According to r2SCAN, Zn substituting for Co in Mg2CrCo3S8 (R-3m) (1 in 6) (remark: not the ground state) has a lattice constant a of 7.007 Å, a lattice constant c of 17.24 Å, a mean distance from the doped site to its 6 nearest neighbours of 2.460 Å and a change in volume per atom of 1.989 %.
At the r2SCAN level, Ti2Rh (I4/mmm, no. 139) shows a lattice constant a of 3.050 Å, a lattice constant c of 9.808 Å, a density of 7.232 g/cm³, a mean distance to the nearest neighbour of 2.676 Å and a shortest distance between two atoms of 2.676 Å. In experiments on Ti2Rh (I4/mmm), a = 3.06, c = 9.81 Å (MoSi2 type, alloy with 30 at.% Rh). In experiments on Ti2Rh (phase not stated), the density is 6.76 g/cm³.
According to r2SCAN, K2NaLiTe2 (P-4m2) has a lattice constant a of 4.956 Å and a lattice constant c of 7.999 Å.
At the r2SCAN level, the point defect N_S in rock-salt PbS (1-in-16 replacement) shows a lattice constant a of 5.943 Å, a mean distance from the doped site to its 6 nearest neighbours of 2.795 Å and a change in volume per atom of -1.555 %.
According to r2SCAN, Sc substituting for Zr in Ba2ZrRhO6 (Fm-3m) (1 in 4) has a lattice constant a of 8.176 Å, a mean distance from the doped site to its 6 nearest neighbours of 2.109 Å and a change in volume per atom of -0.446 %.
At the r2SCAN level, Si substituting for Zn in chalcopyrite ZnGeP2 (I-42d) (1 in 8) shows a lattice constant a of 5.479 Å, a lattice constant c of 10.61 Å, a mean distance from the doped site to its 4 nearest neighbours of 2.260 Å and a change in volume per atom of -0.014 %.
At the r2SCAN level, NaZnSeH (R-3m, no. 166) shows a lattice constant a of 3.957 Å and a lattice constant c of 32.31 Å.
According to HSE06, Sc2Te3 (P21/m, no. 11) has a lattice constant a of 7.256 Å, a lattice constant b of 4.129 Å, a lattice constant c of 10.43 Å, a density of 5.157 g/cm³, a mean distance to the nearest neighbour of 2.876 Å and a β of the conventional cell of 103.1 °. As measured, Sc2Te3 (hexagonal) has a density of 5.29 g/cm³ (298 K).
According to HSE06, LiGaI4 (I-4, no. 82) has a lattice constant a of 6.716 Å and a lattice constant c of 11.43 Å.
According to r2SCAN, ordered Rb0.5Na2.5As (Immm, no. 71) has a lattice constant a of 4.984 Å, a lattice constant b of 8.914 Å and a lattice constant c of 11.46 Å.
At the PBEsol level, the point defect Ga_Sn (site 2 of 3) in Sn3Ge4Se2Te5 (Cm, no. 8) (1-in-9 replacement) shows a lattice constant a of 7.230 Å, a lattice constant b of 4.188 Å, a lattice constant c of 24.64 Å, a mean distance from the doped site to its 6 nearest neighbours of 3.030 Å and a change in volume per atom of -0.968 %.
According to r2SCAN, the point defect Cl_P (7-fold site) in Sc2Ru12P7 (P-6, no. 174) (1-in-14 replacement) has a lattice constant a of 9.316 Å, a lattice constant c of 3.897 Å, a mean distance from the doped site to its 7 nearest neighbours of 2.445 Å and a change in volume per atom of 0.345 %.
According to PBEsol, AuAg4Sn (P-1) has a lattice constant a of 4.210 Å, a lattice constant b of 5.081 Å, a lattice constant c of 5.781 Å, a density of 11.71 g/cm³, a mean distance to the nearest neighbour of 2.858 Å and a mean distance from Sn to its 12 nearest neighbours of 2.934 Å.
According to r2SCAN, the point defect Ge_Al (4-fold site) in SrAg2Al2 (Cmme, no. 67) (1-in-12 replacement) has a lattice constant a of 6.327 Å, a lattice constant b of 6.326 Å, a lattice constant c of 10.98 Å, a mean distance from the doped site to its 4 nearest neighbours of 2.695 Å and a change in volume per atom of -0.037 %.
At the r2SCAN level, Ge substituting for As in Ag2CuAsSe4 (I-4) (1 in 5) shows a lattice constant a of 5.951 Å, a lattice constant c of 10.96 Å, a mean distance from the doped site to its 4 nearest neighbours of 2.386 Å and a change in volume per atom of -0.384 %.
At the r2SCAN level, CaPdAgZn (R3m, no. 160) shows a lattice constant a of 4.430 Å and a lattice constant c of 14.64 Å.